Mg6GeO8 [Fm-3m] was studied in DFT (r2SCAN), where its CBM effective mass equals 0.38 m_0. Within DFT (r2SCAN), Cs₂KCmF₆ [P1̄, No. 2] is found to have a CBM effective mass of 26.00 m_0. PuI2F [R3m] was studied in r²SCAN+rVV10, where its CBM effective mass equals 8.70 m_0. Ta₂RhIrSn₂ [Pm, No. 6] was studied in DFT (r2SCAN), where its CBM effective mass equals 0.31 m_0. Zn₂TcBr₈ [C2/m, No. 12] was studied in r²SCAN+rVV10, where its CBM effective mass equals 24.00 m_0. Within r²SCAN+U+rVV10, Cs₂KCrCl₆ [Fm3̄m, No. 225] is found to have a CBM effective mass of 9.50 m_0. Within DFT (r2SCAN), RbGdTe₂O₈ [C2/c, No. 15] is found to have a CBM effective mass of 0.54 m_0. Within r²SCAN+rVV10, Cu₂BeGeTe₄ [I4̄, No. 82] is found to have a CBM effective mass of 0.21 m_0.